Computed values

- clean Cu2O(111), surface Cu atom (bonded to O, and to O of the adsorbate; 0.5 Å below the adsorbate-free surface's top heavy atom; one of 2 alike) beside reacted 2,2,6,6-tetramethyl-3,5-heptanedione (enol) (split into C11H19O2 (on Cu) and H (on O)), coverage 0.81 per nm²: r²SCAN ΔSCF on r²SCAN+rVV10 geometries (remark: its lab check passed, but had no case like this; another termination may be more stable; the surface is metastable, as it has a lower form; includes a rearrangement of the slab; other products may be lower; less sure for a transition metal in a compound) EB(Cu 2p3/2) − EB(substrate Cu 2p3/2) 0.21 eV, initial-state Cu 2p3/2 chemical shift referenced to the substrate signal -0.29 eV, final-state contribution to the Cu 2p3/2 core-level shift relative to the substrate peak 0.50 eV